With r2SCAN+D3(BJ), we obtain for zinc silicon nitride (R3m) a cell length a of 3.041 Å and a length of lattice vector c of 15.48 Å.
With r2SCAN, we obtain for substitutional Ag on the Cu site (next to 3 Au, 5 In and 6 Ni) in Ni5AuCu2In4 (P3m1) (1 in 6) a density of states within about 0.4 eV of the Fermi energy of 0.498 states/eV per atom.
Calculations on a neutral La vacancy in La2Pd3RuGe4 (P-4m2) (30-atom cell, from the pure elements) with PBEsol yield an E_form of 4.37 eV.
Calculations on substitutional Fe on the B site in zinc blende boron nitride (1 in 27) with r2SCAN-L yield a ΔE_sub of 7.23 eV.
With PBEsol+D3, we obtain for the (10-10) surface plane of Cs2InBiI6 (R-3) (10.2 Å film) an ionization potential of 5.23 eV.
With HSE06, we obtain for the (10-10) surface plane of Ni2AuIn (P6mm) (10.2 Å film) (remark: doubtful: it includes the strain energy of another functional's geometry) a specific surface energy of 1.11 J/m2.
With PBEsol+DMFT, we obtain for ruthenium monophosphide (C2/m) a largest persistent d-electron local moment in the paramagnet of 0.052 Bohr magnetons, a max. d-shell μ_inst of 1.457 Bohr magnetons and a quasiparticle mass enhancement of 1.118.
With HSE06, we obtain for alpha-quartz germanium dioxide a computed electronic band gap of 5.54 eV. In experiments on it, the band gap is 6.6 eV (hexagonal, quartz type).
With r2SCAN, we obtain for Sc2AsS (R-3m) a density of states within about 0.2 eV of the Fermi energy of 0.376 states/eV per atom and a mean carrier speed at the Fermi energy of 6.217 10⁵ m/s.
With BLYP, we obtain for LaZn2GaGe (Imm2) (remark: doubtful: it includes the strain energy of another functional's geometry) a formation energy per atom of -0.37 eV per atom.
Calculations on substitutional Ir on the Ru site (site 2 of 3) in Ca2Ru3O8 (P1) (1 in 6) with SCAN (remark: doubtful: it includes the strain energy of another functional's geometry) yield a ΔE_sub of 1.20 eV.
With LDA, we obtain for I substituting for Br (site 1 of 2) in CsYIn2Br6 (R3) (1 in 18) (remark: doubtful: it includes the strain energy of another functional's geometry) a ΔE_sub of 0.48 eV.
Calculations on substitutional Zn on the Bi site (6-fold site) in bismuth niobate (P-1) (1 in 4) with PBEsol (remark: doubtful: the moment doesn't fit the electron count, so bands are partly filled on this k-mesh) yield a total spin magnetic moment of the cell of 0.847 Bohr magnetons and a largest on-site spin moment of 0.135 Bohr magnetons.
Calculations on Zr2VTe6 (C2/m) with r2SCAN+rVV10 yield a magnetization M of 0.19 Bohr magnetons per atom.
Calculations on a neutral La vacancy in BaLaAl2O6 (Fm-3m) (40-atom cell) with PBEsol yield a density of states within about 0.4 eV of the Fermi energy of 0.746 states/eV per atom.
With r2SCAN, we obtain for substitutional Ta on the Ti site (site 1 of 3) in Ti10Ga6C (P-31m) (5% Ta) a cell length a of 7.584 Å, a length of lattice vector c of 5.300 Å, a ⟨d_NN⟩ (dopant site, 8-fold coordination) of 2.694 Å and a lattice volume change on a per-atom basis of 0.232 %.
Calculations on Zr6Mn7 (R-3m) with PBEsol (remark: without LO-TO splitting) yield an ω_max(Γ) of 278 cm^-1.
With rev-vdW-DF2, we obtain for a neutral In vacancy in copper indium telluride (R3m) (28-atom cell) a density of states within about 0.4 eV of the Fermi energy of 0.365 states/eV per atom.
With PBEsol, we obtain for the (100) surface plane of Ti3Au4Al (I4/mmm) (6.6 Å film) a magnetization M of 0.20 Bohr magnetons per atom.
Calculations on Cu2GeTeSe2 (Cmc21) with r2SCAN yield a 50th-percentile optical transition energy of 2.451 eV and a mixing energy relative to Cu2GeSe3 and Cu2GeTe3 in the Cmc21 structure of 2.167 meV atom⁻¹.
Calculations on the (100) surface of FeAuZn (P4/nmm) (11.8 Å film) with HSE06 yield a computed electronic band gap of 0.00 eV.
With r2SCAN+rVV10, we obtain for the (100) surface plane of YTiGe (I4/mmm) (6.0 Å film) (remark: doubtful: it includes the strain energy of another functional's geometry) a specific surface energy of 1.85 J/m2.
With HSE06, we obtain for substitutional N on the O site (next to 2 Ti) in Ba3Ti2PbO9 (P-3m1) (1 in 18) (remark: doubtful: the run may have ended in a false, metastable or unconverged electronic or spin state) a computed largest gap near E_F of 1.091 eV and a computed gap between the highest occupied and lowest unoccupied levels of 0.000 eV.
Calculations on substitutional As on the S site in K2CuVS4 (Fddd) (1 in 16) with HSE06 yield a ΔE_sub of 2.29 eV.